Simulation summary

formula, system, theory, remark, binding energy (positive if bound) relative to interstitial H 5.4 Å into the amorphous Al2O3 (Fermi level at the VBM of orthorhombic Hf0.5Zr0.5O2) [eV]
V_O–H complex near the o-Hf₀.₅Zr₀.₅O₂(100)/a-Al₂O₃ interface, 0.7 Å into the amorphous Al2O3 from interface 1, r2SCAN, one site in one model; a lower structure may be missing; the passivant doesn't stay bonded at the defect; its depth differs with its charge; not checked against measurements, -0.57